DFT results

Crystal  Space group  Case  Theory  Remark  Substitutional energy [eV]
tetragonal TaMo8  #139  W replacing Mo (WMo) (next to 6 Mo and 2 Ta), substituted fraction x = 1/24  DFT-HSE06  doubtful: it includes the strain energy of another functional's geometry  0.0
beta1-Ni3Si  -  Fe replacing Si (FeSi), substituted fraction x = 1/8  DFT-HSE06  doubtful  -0.4
monoclinic Y2O3  -  Se replacing O (SeO) (site 5 of 5), substituted fraction x = 1/18  DFT (LDA)  doubtful: it includes the strain energy of another functional's geometry  5.1
tetragonal CaNiN  #131  P replacing N (PN), substituted fraction x = 1/8  DFT-r2SCAN  -  1.5
NaH3PNO3  P63  Ag substituting for Na, 1 in 6  DFT-HSE06  doubtful: the cell isn't fully relaxed  3.4
tetragonal NbIrCo2  #123  Mn replacing Co (MnCo), substituted fraction x = 1/16  MACE-MPA-0 (machine-learned potential)  -  0.3
NiGaF6  R-3  Zn substituting for Ga, 1 in 4  DFT-PBEsol  -  2.2
monoclinic Mg3Cd3S5Te  #8  P replacing S (PS) (site 3 of 5), substituted fraction x = 1/15  r²SCAN+D3(BJ)-ATM  doubtful: it includes the strain energy of another functional's geometry  2.7
cubic Laves phase TiCr2  -  vanadium replacing Ti, substituted fraction x = 1/8  DFT-PBEsol  -  0.4
tetragonal InSn3  #139  Ge replacing In (GeIn), substituted fraction x = 1/8  GAM  -  0.3
cubic NbIr3  #221  Pb replacing Ir (PbIr), substituted fraction x = 1/24  DFT-PBEsol  -  3.0
Li3LaNb4O12  Im-3  Zr substituting for Nb, 1 in 8  DFT-PBEsol  -  -2.0
enargite-type Cu3SbS4  -  Cr replacing Cu (CrCu) (site 1 of 2), substituted fraction x = 1/12  GAM  doubtful: it includes the strain energy of another functional's geometry  0.9
tetragonal BaCaMgAu2  #119  Cd replacing Mg (CdMg), substituted fraction x = 1/5  vdW-DF2  -  -0.2
WZ GaAs  -  Rh replacing Ga (RhGa), substituted fraction x = 1/24  MACE-MPA-0 (machine-learned potential)  -  1.3
rhombohedral ordered BaMg1.5Zn0.5  #166  In replacing Mg (InMg), substituted fraction x = 1/12  MACE-MPA-0 (machine-learned potential)  -  -0.8